Computed values

Cd4S3Se in Pm by Stillinger-Weber (force field) -> energy relative to the Pmn21 ordering 1.693 meV per atom
MgHF in Cmmm by DFT (PBEsol) -> energy relative to the Pmn21 ordering 4.968 meV per atom
Zn4SSe3 in Pc by CAM-B3LYP (remark: doubtful: it includes the strain energy of another functional's geometry) -> energy relative to the Pmn21 ordering 1.778 meV per atom
SnSSe in Pmc21 by r2SCAN meta-GGA (remark: doubtful: it includes the strain energy of another functional's geometry) -> energy relative to the Pmn21 ordering 2.164 meV per atom
Pb3SnS4 in P4/mmm, P4/mmm ordering by vdW-DF3-opt2 (remark: doubtful: it includes the strain energy of another functional's geometry) -> energy relative to the Pmn21 ordering -4.416 meV per atom
Cu3AsS4 in Pc by DFT-LDA (remark: doubtful: it includes the strain energy of another functional's geometry) -> energy relative to the Pmn21 ordering 66.97 meV per atom
Li2SOH2 in Pm by BEEF-vdW -> energy relative to the Pmn21 ordering 20.50 meV per atom
Mg2GaSbN4 in Pm by BEEF-vdW -> energy relative to the Pmn21 ordering 63.84 meV per atom
PdPtB in Fdd2 by vdW-DF-cx (remark: doubtful: it includes the strain energy of another functional's geometry) -> energy relative to the Pmn21 ordering -9.356 meV per atom
Cu2ZnSnS4 in Pmc21 by HSE06 hybrid DFT (remark: doubtful: it includes the strain energy of another functional's geometry) -> energy relative to the Pmn21 ordering 48.34 meV per atom